First-principles data

r²SCAN predicts that RbHClF (Pmc21) has a net magnetic moment μ of 0.00 μ_B/atom. HSE gives Li₃AuSe₂ (Ibam) a V/N of 19.5 Å^3/atom. r²SCAN predicts that ScTiN (R3̄m) (remark: the magnetic order is undecided) has a largest site-resolved magnetic moment of 0.09 μ_B, a saturation magnetization of 0.05 T, an absolute value of the spin polarization at E_F of 11 % and a ferromagnetic stabilization energy relative to the lowest competing magnetic order of 0.0 meV per magnetic atom. HSE predicts that NaLiZnSe₂ (P3m1) has a calculated E_g of 2.18 eV. GGA-PBEsol gives Tm₂NiPd₃Pb₂ (Pn3̄m) a V/N of 18.4 Å^3/atom. r²SCAN predicts that NaAuZn2 (Fm-3m) has a V/N of 16.4 Å^3/atom. DD-r²SCANH with spin-orbit coupling predicts that Sc₂WO₆ (P321) has a calculated E_g of 5.12 eV. r²SCAN gives ZnTiF₆ (zinc hexafluorotitanate) (Fm3̄m) a V/N of 14.6 Å^3/atom. r²SCAN+rVV10 gives Li₅Sn₆ (Immm) a V/N of 21.1 Å^3/atom. r²SCAN gives NaZnAs (Pca2₁) a conduction-band effective mass of 0.17 m_e. r²SCAN+rVV10 predicts that LaReN₂ (P4/mmm) has a net magnetic moment μ of 0.00 μ_B/atom. PBEsol with the coupling to phonons predicts that PdPt₄PbGe (P4/mmm) has a linear specific heat coefficient of 2.69 mJ/(mol K²).